{"formula": "Na2PbCdCl6", "sg": "R3", "case": "+0.5% uniaxial strain along [1-100]", "xc": "DFT (r2SCAN)", "average strain perpendicular to the loading direction [%]": -0.177}
{"formula": "ordered TiMoS₂.₅Te₁.₅", "sg": "P3m1", "case": "+1.5% strain applied along the [11̄00] axis", "xc": "HSE06+D3(BJ)", "mean density of states in a window of roughly ±0.4 eV centred on EF [states/eV per atom]": 0.214, "strain energy per atom [meV per atom]": 1.489, "applied uniaxial stress (σ > 0 for tension) [GPa]": 1.966}
{"formula": "ZrAuAg₄", "sg": "P6/mmm", "xc": "r2SCAN+SOC", "mean density of states in a window of roughly ±0.2 eV centred on EF [states/eV per atom]": 0.534}
{"formula": "Rb2GeF4Br2", "sg": "I4/mmm", "case": "+0.75% biaxial strain in the (100) plane", "xc": "DFT (r2SCAN)", "c [Å]": 9.013, "density ρ [g cm⁻³]": 3.501, "average nearest-neighbor distance [Å]": 2.187, "minimum first-shell coordination distance d_min of Rb [Å]": 2.848, "maximum first-shell bond length around rubidium [Å]": 2.856, "out-of-plane strain ε⊥ for the (100) orientation [%]": -0.411}